First-principles data

According to hybrid DFT (HSE06), chromium selenide bromide (space group Pmmn) has a calculated bandgap energy of 1.1 eV. At the hybrid DFT (HSE06) level, In2S2Se (space group I41md) shows a calculated bandgap energy of 2.7 eV. Experimentally, SnSe2 (CdI2 type (C6), P-3m1) has a band gap of 1.0 eV (indirect). At the hybrid DFT (HSE06) level, tin(IV) selenide (space group Fdd2) shows a calculated bandgap energy of 2.4 eV. At the hybrid DFT (HSE06) level, AlSiTe (space group R-3m) shows a calculated bandgap energy of 1.5 eV.